O3-NaRhO$_{2}$, at 300 K
functional: r2SCAN
upper cut-off frequency enclosing 50% of the integrated spectral thermal conductivity κ(ω) for 100 nm grains: 147 cm-1
upper cut-off frequency enclosing 90% of the integrated spectral thermal conductivity κ(ω) for 100 nm grains: 248 cm-1

Na$_{2}$AuBi in Cmcm
functional: r2SCAN+rVV10
high-frequency edge of the phonon DOS: 205 cm-1
⟨ω$_{ph}$⟩: 101 cm-1
Debye temp. (from avg. phonon frequency): 193 K
largest gap in the phonon spectrum: 0 cm-1
ZPE: 18.7 meV/atom
specific isochoric heat capacity c$_{v}$ at T = 298 K: 0.215 J g⁻¹ K⁻¹

Cd$_{2}$SnGeP$_{4}$ in I$\bar{4}$, hole transport
functional: r2SCAN+SOC
remark: The undoped crystal's own electrons and holes change the coefficient by 10 μV/K or more up to 10¹⁸ per cm³ at 900 K, and the second set's often at heavier doping and lower temperature too. Those values hang on the gap, and on giving electrons and holes the same relaxation time. r2SCAN usually makes a gap too narrow. HSE06 gives these bands a gap of 1.44 eV
S (600 K, doping 1e+18 cm⁻³): 605 μV K⁻¹
S (600 K, doping 1e+19 cm⁻³): 409 μV K⁻¹
S (600 K, doping 1e+20 cm⁻³): 231 μV K⁻¹
S (600 K, doping 1e+21 cm⁻³): 95 μV K⁻¹

kononovite (NaMg(SO$_{4}$)F)
functional: r2SCAN
high-frequency edge of the phonon DOS: 1214 cm-1
frequency of the uppermost LO branch as q → 0: 1214 cm-1
⟨ω$_{ph}$⟩: 449 cm-1
Debye temp. (from avg. phonon frequency): 861 K
largest gap in the phonon spectrum: 326 cm-1
ZPE: 83.4 meV/atom

Ca$_{5}$Al$_{2}$Sb$_{6}$ in Pbam
functional: r2SCAN+SOC
remark: The undoped crystal's own electrons and holes change the coefficient by 10 μV/K or more up to 10¹⁹ per cm³ at 600 K and up to 10²⁰ at 900 K, and the second set's often at heavier doping and lower temperature too. Those values hang on the gap, and on giving electrons and holes the same relaxation time. r2SCAN usually makes a gap too narrow. HSE06 gives these bands a gap of 0.55 eV
intrinsic Seebeck coefficient along the a axis at 300 K: 313 μV K⁻¹
intrinsic Seebeck coefficient along the a axis at 600 K: 159 μV K⁻¹
intrinsic Seebeck coefficient along the a axis at 900 K: 87 μV K⁻¹
thermopower S (undoped, b direction, 300 K): -504 μV K⁻¹
thermopower S (undoped, b direction, 600 K): -303 μV K⁻¹
thermopower S (undoped, b direction, 900 K): -225 μV K⁻¹

Pd$_{5}$Al$_{3}$ in Pbam
functional: r2SCAN
λ$_{ep}$: 0.27
proportion of the total e-ph coupling strength λ carried by the three lowest-lying branches: 21 %
superconducting T$_{c}$: 0.00 K
superconducting Tc from anisotropic theory: 0.00 K
electronic specific heat coefficient γ including electron-phonon enhancement: 8.3 mJ/(K² mol of formula units)
sum of the spin-up and spin-down DOS at the Fermi energy: 0.35 per eV per atom

MgZnSe$_{2}$ in R3m, free carriers (electrons)
functional: r2SCAN+SOC
S (600 K, doping 1e+18 cm⁻³): -354 μV K⁻¹
S (600 K, doping 1e+19 cm⁻³): -170 μV K⁻¹
S (600 K, doping 1e+20 cm⁻³): -53 μV K⁻¹

AgIn5Se8 in P-42m
functional: r2SCAN+rVV10 and r2SCAN
remark: signs depend on the cell's orientation
piezoelectric coefficient e14: -0.24 C m⁻²
piezoelectric coefficient e36: -0.29 C m⁻²

Gd3ScO6 in Cmc21, at 300 K
functional: r2SCAN
κ$_{ph}$ ∥ a: 3.5 W/m·K
lattice contribution to the b-axis thermal conductivity: 3.4 W/m·K
lattice part of the thermal conductivity along c: 5.0 W/m·K

CsNdTe$_{2}$ in R$\bar{3}$m
functional: r2SCAN+rVV10
d$_{NN}$(Nd–Te): 3.19 Å
d$_{NN}$(Cs–Te): 3.79 Å

NbVO$_{4}$ in P2$_{1}$/c
functional: r2SCAN+U
Nb root mean square displacement (1D RMSD) at 298 K: 0.060 Å
V root mean square displacement (1D RMSD) at 298 K: 0.061 Å
O root mean square displacement (1D RMSD) at 298 K: 0.071 Å

Cd3Te2S in P3m1
functional: r2SCAN+rVV10
volume: 31 Å³/atom